First-principles data

According to r2SCAN+rVV10, CuAu-ordered copper aluminum diselenide has a density of 4.84 g/cc, an energy relative to competing phases of 12 meV atom⁻¹ and a cohesive energy of the solid of 4.05 eV per atom. Measurements on CuAlSe2 (chalcopyrite, I-42d) find a density of 4.7 g/cm³.
According to r²SCAN, RbBaSr3MgSbTe4 (space group P4/nmm) has a density of 4.47 g/cc, an energy relative to competing phases of 31 meV atom⁻¹ and a cohesive energy of the solid of 3.62 eV per atom.
According to r²SCAN, ReRuOsB6 (space group Amm2) has a density of 11.16 g/cc, an energy relative to competing phases of -1 meV atom⁻¹, a cohesive energy of the solid of 6.92 eV per atom and a DOS at E_F of 0.19 per eV per atom.
According to r²SCAN, MoTc2Si (space group P42/mmc) has a density of 9.48 g/cc, an energy relative to competing phases of 109 meV atom⁻¹, a cohesive energy of the solid of 5.92 eV per atom and a DOS at E_F of 0.82 per eV per atom.
According to GGA-PBEsol, Sc4AlN4 (space group I4/mmm) has a density of 4.15 g/cc, an energy relative to competing phases of 54 meV atom⁻¹ and a DOS at E_F of 0.18 per eV per atom.
According to r2SCAN+rVV10, CuGeAsTe (space group P21/c) has a density of 5.83 g/cc, an energy relative to competing phases of 52 meV atom⁻¹, a cohesive energy of the solid of 3.47 eV per atom and a DOS at E_F of 0.15 per eV per atom.
At the r²SCAN level, BaGa2Si4 (space group Cmcm) (no spin) shows a density of 4.30 g/cc, a cohesive energy of the solid of 4.04 eV per atom and a DOS at E_F of 0.035 per eV per atom.
At the r2SCAN+rVV10 level, ordered RbBr0.5Cl2.5 (space group Pmc21) shows a density of 3.00 g/cc, an energy relative to competing phases of -7 meV atom⁻¹ and a cohesive energy of the solid of 2.51 eV per atom.